Q: What does a collision-limit estimate on CCSD(T)//PBE0-D3(BJ) give for the gas-phase reaction WOF4(AsH3) → WOF4 + AsH3 (remark: not checked against measurements)?
A: The log10 of an upper bound on the high-pressure rate constant in s⁻¹ (200 °C) is 12.9.

Task: estimate the r2SCAN ΔSCF on r2SCAN+rVV10 geometries result for a surface Si atom (bonded to Si and 2 Ge, and to I of the adsorbate; 0.7 Å below the adsorbate-free surface's top heavy atom) beside intact adsorbed SiH2I2 on buckled-dimer Si₀.₅Ge₀.₅(100)p(2×2) surface without adsorbates (surface concentration Γ = 0.82 nm⁻²) (remark: its lab check passed, but had no case like this; one random arrangement of the alloy; at best metastable, as a reacted form is lower).
Answer: core-level Si 2p3/2 binding energy (from the vacuum level of the adsorbate-free surface, calibrated to one measured line) 104.68 eV, core-level Si 2p3/2 binding-energy shift (relative to the substrate's own line) 0.47 eV, initial-state part of the Si 2p3/2 shift (relative to the substrate's own line) 0.55 eV and final-state (screening) part of the Si 2p3/2 shift (relative to the substrate's own line) -0.08 eV

Task: estimate the RPBE on r2SCAN geometries result for Zr diffusion via vacancies in iridium monosilicide in Pnma (substitutional on the Ir site, paired with an Ir vacancy, b < a < c setting) (remark: not checked against measurements; activation energies built on it missed their lab check).
Answer: migration barrier (along [010]) 2.29 eV, upper bound on the migration barrier (in all three dimensions) 2.95 eV and top of the highest hop in which the guest moves (above the lowest guest-vacancy pair) 2.29 eV

Q: What does PBEsol give for the band of the Si-O stretch of OH bonded to Si (mixed with the motion of the slab's own bonds; bend of OH bonded to Si; 2 modes per cell) at the reacting site before the step O-SiMe3* + GaMe3 → O-GaMe2* + SiMe4 (earlier: SiMe3(NMe2) binds at O-H and loses NMe2 as HNMe2) on α-cristobalite SiO₂(101) surface with 4.9 single silanol groups per nm² (supercell cross-section 1.6 nm²) (remark: such values missed their lab check in r2SCAN+rVV10)?
A: The harmonic wavenumber (intensity-weighted mean) is 954 cm-1.

Q: What does optB88-vdW//rev-vdW-DF2 give for CH3O adsorbed on Mo(321) precovered with 2.7 CH2CHCH2 per nm² (1.11 nm² cell) (remark: the same calculation in rev-vdW-DF2 missed its lab check on clean surfaces; the layer rearranges into a higher form than its reference, and a lower one may exist)?
A: The formation energy (against CH4(g), H2O(g) and H2(g)) is -0.64 eV and the change in adsorption energy from the clean surface (positive if weaker) is 0.28 eV.

Q: What does harmonic transition-state theory on optB88-vdW//rev-vdW-DF2 give for the reaction Zr(CH3O)(MeCp)(CH3)* → Zr(CH3O)(CH3)* + (MeCp)* on Si-terminated ZrSi2(021) (axes c < a < b) (remark: the same calculation in rev-vdW-DF2 missed its lab check on barriers)?
A: The log10 of the forward rate constant in s⁻¹ (200 °C) is -4.8, the log10 of the forward rate constant in s⁻¹ (300 °C) is -1.2, the log10 of the forward rate constant in s⁻¹ (400 °C) is 1.4 and the log10 of the backward rate constant in s⁻¹ (300 °C, per site at unit coverages) is 4.4.

Q: What does DD-RSH-CAM give for a Cr dopant on a Ga site in luzonite Ga₃AlAs₄ (ordered alloy) (remark: this method missed its lab check on levels)?
A: The zero phonon line (electron capture at charge 0) is 1.43 eV, the relaxation energy (electron capture at charge 0) is 0.17 eV, the mean phonon energy (electron capture at charge 0) is 26 meV, the lower bound on the Huang Rhys factor (electron capture at charge 0) is 6.4, the classical barrier to nonradiative capture (electron capture at charge 0) is 2.37 eV and the emission peak if radiative (electron capture at charge 0) is 1.26 eV.

Task: estimate the detailed balance with unit sticking on r2SCAN+rVV10//rev-vdW-DF2 result for CH₃NC(CH₃)NCH₂(ads) on Cu(111) (remark: the same calculation in rev-vdW-DF2 missed its lab check on binding energies).
Answer: log10 of the desorption rate constant in s⁻¹ (200 °C) -2.5, log10 of the desorption rate constant in s⁻¹ (300 °C) 1.1 and log10 of the desorption rate constant in s⁻¹ (400 °C) 3.6

Task: estimate the r²SCAN result for ZnO:Ge (P6₃mc) with [Ge] = 8.8×10²⁰ cm⁻³ (2.08% of Zn sites) (neutral impurities periodically arranged on sites of 3m symmetry, undoped crystal's r2SCAN cell dimensions, no spin-orbit interaction) (remark: the same calculation in HSE06 missed its lab check).
Answer: optical effective mass along c (undoped host with as many electrons in rigid bands) 0.509 m_e and optical effective mass perpendicular to c (undoped host with as many electrons in rigid bands) 0.530 m_e

Q: What does ωB97M-V//ωB97X-D3(BJ) give for the gas-phase dissociation SiCl3(hfac)⁺ → SiCl2(hfac)⁺ + Cl (hfac: hexafluoroacetylacetonato) (remark: not checked against measurements)?
A: The dissociation energy at 0 K is 0.03 eV.

Task: estimate the HSE06 result for Ni in an interstitial position in alpha-alumina in R-3c (charge -1, spin 1/2, about C1 symmetry, nucleus: O with 4 Al at 1.81 to 2.01 Å and 1 Ni at 2.22 Å, 2.22 Å from the atom with the most spin) (remark: this charge is never the stable one).
Answer: net p spin on the atom (in its PAW sphere) 0.052 electrons

Q: What does r2SCAN+rVV10 give for the band of the bend of NH bonded to three Al (the 3rd highest in wavenumber of 3 such; 2 modes per cell) at the reacting site after the step O-H* + MoO2Cl2 → O-MoO2Cl* + HCl on AlN(10-10) with all Al on-top sites singly occupied by OH and all N on-top sites by H (supercell cross-section 0.9 nm²) (remark: the product may have lower forms)?
A: The share of the named motion in the band is 54 %.

Q: What does harmonic transition-state theory on rev-vdW-DF2 give for the reaction Si3H8* → SiH3SiH2SiH2* + H* on Si-terminated PtSi(011) (axes b < a < c) precovered with 4.4 PF3 per nm² (cell cross-section 1.58 nm^2) (remark: this method missed its lab check on clean surfaces' barriers; the layer has a lower arrangement that the search missed; the search may have missed a lower arrangement of the layer; the saddle is mainly another motion than the bond's breaking)?
A: The log10 of the forward rate constant in s⁻¹ (200 °C) is 6.2, the log10 of the forward rate constant in s⁻¹ (300 °C) is 7.0, the log10 of the forward rate constant in s⁻¹ (400 °C) is 7.5 and the log10 of the reaction probability per collision from the gas (300 °C, if the layer doesn't block it) is -5.4.

Q: What does r2SCAN ΔSCF on r2SCAN+rVV10 geometries give for a Hf atom (in C11H13Hf; bonded to 11 C, and to F of the surface) of reacted HfCp2Me2 (split into C11H13FHf (with F from the slab, with no bond to the surface) and CH3 (on Si)) on (0001)-oriented β-Si₃N₄ with 6.0 F per nm² and 6.0 NH per nm² (surface concentration Γ = 0.67 nm⁻²) (remark: its lab check passed, but had no case like this; its calibration, in a metal, may not carry over; other products may be lower; less sure for a transition metal in a compound)?
A: The core-level Hf 4f7/2 binding energy (from the vacuum level of the adsorbate-free surface, calibrated to one measured line) is 21.45 eV.

Task: estimate the rev-vdW-DF2 result for RhCl(CO)₂* → Rh(CO)₂* + Cl* on Rh(211) already carrying 11.2 × 10¹⁴ H adatoms/cm² (cell cross-section 1.07 nm^2) (remark: the barrier may be too high, as the path starts above the reactants' lowest state).
Answer: Rh-Cl distance in the transition state (breaking bond) 3.74 Å, magnitude of the transition state's imaginary frequency (rigid slab) 48 cm-1, net Bader charge on the adsorbate in the transition state -0.42 e and zero-point correction to the forward barrier 0.00 eV

Task: estimate the LC-ωPBE-D3(BJ)/SMD//B3LYP-D4 result for the aqueous cleavage of the Ge-Si bond of GeH2-Si on an edge of a ten-atom cage cut from silicon and capped with H, as on a (100) face, with Si elsewhere (a cluster model of SiGe) by HF2⁻ (reactants plus 3 explicit H2O, etchant conc. 1 M, direct non-adduct route) (remark: this method missed its lab check).
Answer: Gibbs energy of the reactant complex relative to the separated reactants (25 °C) 26.6 kJ/mol, Gibbs energy of the transition state relative to the separated reactants (Ge-F forms, Ge-Si breaks and H transfer, 25 °C) 172.7 kJ/mol and Gibbs energy of the product complex relative to the separated reactants (25 °C) 53.4 kJ/mol

Task: estimate the r2SCAN+rVV10 result for the removal of one surface atom as InBr3(g) on initially bare amorphous InGaZnO4, after adsorbing 7.7 HBr per nm² (1.16 nm² cell) (remark: not checked against measurements; a rebuilt layer, which a real surface needn't reach; an upper bound; one patch of a glass that a learned potential made).
Answer: removal energy (at the easiest site found, with any ligands taken from the surface) 2.67 eV

Task: estimate the r2SCAN with semicore states result for an O atom (bonded to 4 Ga at 1.85 to 2.13 Å) (the lower in coupling of 2 such) in Ga-Zn-O in the amorphous phase (Ga:Zn at. ratio 5:1) (pristine, quenched model 8) (remark: such values missed their lab check; a learned potential made the glass).
Answer: quadrupole coupling C_Q of ¹⁷O -2.97 MHz

Q: What does HSE06 on r2SCAN geometries give for a Zn atom (bonded to 4 O; 3.71 Å from the defect) at an O vacancy (charge +2; the missing O was bonded to 1 Ga and 3 Zn; nearest metals Zn at 2.3 Å, Zn at 2.5 Å, Zn at 2.6 Å, Ga at 2.8 Å and Zn at 3.2 Å) in a-InGaZnO (In:Ga:Zn = 1:3:6) (remark: such values missed their lab check; a learned potential made the glass; includes a lasting rearrangement of the glass)?
A: The quadrupole coupling C_Q of ⁶⁷Zn is -18.2 MHz.

Task: estimate the r2SCAN on r2SCAN+rVV10 geometries result for a Si atom (bonded to 2 H and 2 N, and to O of the surface) of intact adsorbed SiH2(NEt2)2 on clean MgO(100) (surface concentration Γ = 0.57 nm⁻²).
Answer: Bader charge of Si (ground state) 2.96 e, Bader charge of Si (with the core hole, counting its charge) 2.53 e and adsorbate's gain of Bader electrons with the core hole (which overstates the charge transfer) 0.27

Q: What does rev-vdW-DF2//r2SCAN+rVV10 give for the ligand transfer F* + SiBr4 → Br* + SiFBr3, which hands Br to a top Al atom (originally bonded to 4 F and 2 O) on amorphous AlOF (1.39 nm² cell) (remark: not checked against measurements; includes a rearrangement after desorption; one site of one small amorphous model; the starting site has a lower form)?
A: The desorption energy of the gaseous product is -0.31 eV.

Q: What does LAK ΔSCF on r2SCAN geometries give for a C atom (bonded to 6 Ti at 2.07 to 2.12 Å; 2.9 Å from the defect's centre; 2.0 Å into the electrode from the electrode's outer plane) at interstitial H (4.0 Å into the electrode from the electrode's outer plane) in a stack of Ti₃AlC(001)/a-HfO₂/Ti₃AlC(001) stack (remark: atoms' shifts narrowly missed their lab check; one small model of the interface; the stack's own moments are left out)?
A: The core-level C 1s binding-energy shift (relative to the same atom without the defect) is 0.03 eV.

Task: estimate the HISS result for interstitial H near the GeO₂/Ge(111) interface (6.2 Å deep in the Ge from interface 1, bonds to 2 Ge at charge +1 vs. 1 Ge at charge -1) (remark: one site in one model; the same calculation in HSE06 missed its lab check).
Answer: effective correlation energy U (charge 0) -0.34 eV

Q: What does r²SCAN give for a Ga atom (bonded to 4 O; to 5 O without the defect; 2.95 Å from the defect) at an O vacancy holding one H (charge -1; as H on metal; the missing O was bonded to 1 In and 2 Ga; nearest metals Ga at 1.7 Å, In at 2.0 Å, Ga at 3.0 Å, Ga at 3.5 Å and Ga at 3.5 Å) in In-Ga-O in the amorphous phase (In:Ga at. ratio 1:1) (remark: such values missed their lab check; a learned potential made the glass; it may ionize in a larger cell; metals trap two of the electrons, and in HSE06 such forms are almost never as stable as charge +1; includes a lasting rearrangement of the glass)?
A: The quadrupole coupling C_Q of ⁷¹Ga is -10.1 MHz and the field-gradient asymmetry η is 0.50.